Calculated properties

NaSnP [Cmc21], Ge substituting for P, under +1% of biaxial strain in the (10-10) plane (on the ordered crystal's own axes), 1 in 8
functional: PBE
remark: doubtful
net spin moment of the cell: 0.467 μB
largest spin moment on one atom: 0.059 μB

Ni3Pd2 [No. 71], (001)-oriented surface, 6.8 Å film
functional: PBE
mean distance to the nearest neighbour: 2.490 Å
distance between the film's outermost nuclei: 5.081 Å
shortest distance between two atoms: 2.420 Å

GePdPtSi [No. 31], (100)-oriented surface, 5.4 Å film
functional: PBE
calculated band gap: 0.00 eV

MgO4Zn3 [No. 221]
functional: SevenNet-0 (machine-learned potential)
highest zone-centre vibration of the computed cell: 428.8 cm⁻¹
energy of mixing from ZnO and MgO in the Fm-3m structure: -10.16 meV/atom

GeS2Se2Sn [No. 12], two-dimensional crystal, 1 layer
functional: rev-vdW-DF2
electron affinity: 5.83 eV

ScInSi2O7 [C2], Sn substituting for In, 1 in 4
functional: PBEsol
substitution energy: 1.38 eV

Ga2AsSb [Pmc21]
functional: vdW-DF-cx
remark: doubtful: it includes the strain energy of another functional's geometry
formation energy: -0.19 eV/atom

Se4SnZr [No. 10], Sb_Se center (next to 2 Sn and 1 Zr), 1 in 16
functional: r²SCAN
remark: doubtful: it includes the strain energy of another functional's geometry
substitution energy: 1.65 eV

zinc-blende CTi [No. 216]
functional: HSE06
calculated smallest direct gap: 1.097 eV

CrPSe4 [No. 12], two-dimensional crystal, 1 layer
functional: HSE06
largest spin moment on one atom: 3.148 μB

Se2Sn, neutral Se_Sn center in a sheet, 36-atom cell
functional: PBE
electron affinity: 5.27 eV

O2PbSn [No. 129], two-dimensional crystal, 3 layers
functional: revPBE+D3(BJ)
remark: doubtful
ionization energy: 3.14 eV

tetragonal NaNbO3 [No. 127]
functional: MACE-MPA-0 (machine-learned potential)
highest zone-centre vibration of the computed cell: 861.6 cm⁻¹

S2Sn [No. 122], (110)-oriented surface, 10.2 Å film
functional: MACE-MPA-0 (machine-learned potential)
surface energy: 0.42 J/m2

CHf [No. 194], Sn_Hf center, 1 in 16
functional: PBE
lattice constant a: 3.861 Å
lattice constant c: 4.654 Å
mean distance from the doped site to its 5 nearest neighbours: 2.322 Å
change in volume per atom: 0.243 %

KSbZn [No. 187]
functional: PBE
lattice constant a: 4.566 Å
lattice constant c: 5.438 Å
density: 3.827 g/cm³
mean distance to the nearest neighbour: 3.020 Å
mean distance from Zn to its 3 nearest neighbours: 2.636 Å